Compound & Symmetry & Functional & Remark & Energy of mixing from NaNO2 and NaPO2 in the Imm2 structure [meV/atom] \\
\hline
N2 Na3 O6 P1 & No. 44 & LDA & doubtful: it includes the strain energy of another functional's geometry & 8.275 \\